Compound  Space group  Case  Method  Result
Hf₃Al₃C₅  P6₃/mmc  helium interstitial  r²SCAN  change in total magnetization of the cell upon insertion of one He atom 0.00 μB
CrAl6  Cmcm  -  revTPSS  theoretical density 3.27 g cm⁻³; density of states at the Fermi energy 0.50 per eV per atom